DFT results

crystal & space group & case & method & remark & result \\
\hline
Y₅Al₃C₄ & P4/mbm, No. 127 & relaxed using the r2SCAN functional & PBEsol + Boltzmann transport with a constant relaxation time & the same calculation in r2SCAN missed its lab check on Hall coefficients for a constant mean free path & ordinary R_H (B ∥ a, B → 0, 295 K) -2.68 ×10⁻¹⁰ m³/C; initial slope dρ_H/dB of the ordinary Hall resistivity at 295 K for B ∥ c (negative if electron-like) -10.7 ×10⁻¹⁰ m³/C; ordinary R_H at 295 K (low-field limit, directional average, negative if electron-like) -5.37 ×10⁻¹⁰ m³/C \\
a free-standing (110) film of 4 cation layers cut from non-polar orthorhombic (Pbcn) ZrO2 & - & indexed on a 5.0 × 5.6 × 5.2 Å cell, with 2 H2O taken up on each face per 39 Å² cell & r2SCAN+rVV10 & not checked against measurements; the Pbcn crystal isn't quite a minimum; it may have no barrier to the lower form; only metastable & interlayer separation Δz between cation planes 1 and 2 (plane 1 at the surface, two-face average) 3.607 Å; interlayer separation Δz between cation planes 2 and 3 (plane 1 at the surface, two-face average) 3.640 Å \\
amorphous Ta₂O₅ surface bearing 4.7 OH groups per nm² & - & reaction [C2H3O2]* + Ru(tmm)(CO)3 → [C2H3O2]Ru(tmm)(CO)2* + CO (Ru(tmm)(CO)3 = tricarbonyl(trimethylenemethane)ruthenium) at a full inhibitor layer of acetic acid (bound by AcOH + OH* → C2H3O2* + H2O; 3.9 per nm²), supercell area 1.27 nm², p_gas = 10 Pa & transition-state theory on r2SCAN+rVV10 & not checked against measurements; from a constrained structure, not a true saddle; one patch of a glass that a learned potential made; the slab has a lower form; with estimated vibrations & log10 of the pre-exponential factor for the reaction from the adsorbed state in s⁻¹ at 250 °C 13.2; log10 of the rate constant from the adsorbed state in s⁻¹ at 250 °C -6.0 \\
Cl at the Σ5 (210)[001] symmetric tilt grain boundary in fcc Ir & - & substitutional at Ir site, 3.03 solute atoms/nm² & DFT-r2SCAN & - & shortest chlorine-iridium distance 2.34 Å; Cl solute Bader net charge -0.35 e; solute-induced expansion normal to the boundary (relative to the clean boundary) 0.18 Å \\